InGaAlAs₃ (P3m1), -3% uniaxial strain parallel to [0001] by PBEsol+D3(BJ) -> strain energy 8.077 meV atom⁻¹, uniaxial stress (tension positive) -3.494 GPa
B5As2P3 (R3m) by r2SCAN+D3(BJ)-ATM (remark: doubtful: it includes the strain energy of another functional's geometry) -> enthalpy of formation -0.33 eV/atom
Ca₂Al₂Se₅ (P3̄m1), ε_biax = +1.5% in the (0001) plane by rMS-RPBEl -> calculated E_gap 1.22 eV
LaGaSe₂ (P2₁), ε_biax = +1% in the (001) plane by DFT-r2SCAN -> calculated E_gap 0.97 eV
ZrPd₆In (P4/mmm) by DFT-PBEsol -> bulk resistivity at room temperature 12.2 μΩ-cm
Sr₂Au₃Ge (R3̄m), (0001) in-plane biaxial strain of +1.5%, no out-of-plane cell relaxation by HISS (remark: without LO-TO splitting) -> highest phonon wavenumber at q = 0 (without LO–TO splitting) 134 cm-1
post-perovskite magnesium metagermanate, (010) in-plane biaxial strain of +2%, no out-of-plane cell relaxation by DFT-r2SCAN -> average nearest-neighbor distance 1.947 Å, d_min(Ge–first shell) 1.924 Å, longest center-to-vertex distance in the Ge coordination polyhedron 1.928 Å
Ga₃AlBN₅ (R3m) by DFT-PBEsol -> single-crystal elastic constant C13 102.0 GPa, single-crystal elastic constant C33 486.1 GPa, single-crystal elastic constant C44 92.68 GPa, Poisson's ratio ν_H in the Hill approximation 0.368, empirical Vickers hardness estimate 9.068 GPa
Rh₂CoAl₃ (P4/mmm) by DFT-PBEsol -> density of states within about 0.2 eV of the Fermi energy 0.300 states/eV per atom, spin polarization near the Fermi level 15.69 %, Hill shear modulus 115.2 GPa, Young's modulus (Voigt–Reuss–Hill average) 291.0 GPa, single-crystal elastic constant C11 329.4 GPa, single-crystal elastic constant C12 145.3 GPa
ordered Ga₀.₂In₀.₈P₀.₄As₀.₆ (Imm2) by HISS -> calculated minimum direct band gap 1.274 eV
Ge₅Si₂C (P3m1) by SevenNet-0 (machine-learned potential) -> volume 19.4 Å³/atom
HfMoSe2Te2 (P-3m1), on the lattice of HfZrSe2Te2 by r2SCAN+rVV10 (remark: without LO-TO splitting) -> highest phonon wavenumber at q = 0 (without LO–TO splitting) 231 cm-1
Mg₂ZrIn (P4/mmm) by DFT-r2SCAN (remark: doubtful) -> average electron speed at the Fermi level 4.517 10⁵ m/s
K₄Pd₂S₅O (Cm) by DFT-PBEsol -> enthalpy of formation -0.67 eV/atom
B₂NP (P4̄m2) by RPA@r2SCAN -> enthalpy of formation -0.43 eV/atom
AlBN₂ (Pm) by r2SCAN+rVV10 -> volume 9.4 Å³/atom
ordered Mg₀.₇₅Zn₀.₂₅S (I4̄2m), in the unit cell of Mg₃ZnSe₄ by DFT-PBEsol (remark: without LO-TO splitting) -> highest phonon wavenumber at q = 0 (without LO–TO splitting) 279 cm-1
In₄Au₄BiSb₃ (P4̄3m), in the unit cell of In₄Ni₄BiSb₃ by DFT-HSE06 -> density of states within about 0.4 eV of the Fermi energy 0.394 states/eV per atom
Mg2RuIn (P63/mmc) by MACE-MPA-0 (machine-learned potential) -> volume 19.9 Å³/atom
Al4BSb5 (R3m) by rev-vdW-DF2 -> volume 28.0 Å³/atom
NbCr₂C₂ (R3̄m), +1.5% uniaxial strain parallel to [11̄00] by DFT-r2SCAN -> density of states within about 0.2 eV of the Fermi energy 0.915 states/eV per atom, strain energy 2.663 meV atom⁻¹
HfRuRhAl (F4̄3m) by DFT (LDA) -> Poisson's ratio ν_H in the Hill approximation 0.290, longitudinal sound velocity v_l (polycrystalline) 5.687 km s⁻¹, polycrystalline shear wave velocity 3.092 km s⁻¹, θ_D from the mean sound velocity 419.8 K
Na₄HClBr₂ (P2/m) by SevenNet-0 (machine-learned potential) -> min. optical phonon freq. at Γ (imag. as negative) 62.06 cm-1
ordered Rb₀.₅K₁.₅NaAs (P3m1) by DFT-PBEsol -> enthalpy of formation -0.36 eV/atom
ordered Ta₀.₅Nb₀.₅Ni (P4/mmm) by DFT-PBEsol -> calculated density 11.76 g/cm3, average nearest-neighbor distance 2.675 Å, lattice parameter a 2.721 Å, lattice constant c 7.463 Å, average of the 13 shortest interatomic distances from the Ni site 2.771 Å
Pb₃FeNb₂O₉ (P3̄m1) by MS0 (remark: doubtful: it includes the strain energy of another functional's geometry) -> enthalpy of formation -1.94 eV/atom
Pt₂AgCu₅ (P4/mmm) by DFT-r2SCAN -> enthalpy of formation -0.09 eV/atom
KAlSi (P6̄m2) by DFT-PBEsol (remark: doubtful: the gap is so narrow that the bands may be inverted) -> electron effective mass 0.30 m0
ordered Mg₀.₅Cd₀.₅Se₀.₇₅Te₀.₂₅ (Pm) by optB88-vdW -> volume 29.5 Å³/atom
ZrPtRuZn (F4̄3m) by PET-OMat-S (machine-learned potential) -> B_0 176 GPa
Mo₃Ru₄Al (Cmmm) by DFT-PBEsol -> density of states within about 0.2 eV of the Fermi energy 0.628 states/eV per atom, Hill shear modulus 132.2 GPa, Young's modulus (Voigt–Reuss–Hill average) 342.7 GPa, Poisson's ratio ν_H in the Hill approximation 0.297, longitudinal sound velocity v_l (polycrystalline) 6.558 km s⁻¹, polycrystalline shear wave velocity 3.526 km s⁻¹
Li₂ScBO₄ (I4̄) by DFT-r2SCAN -> calculated E_gap 5.32 eV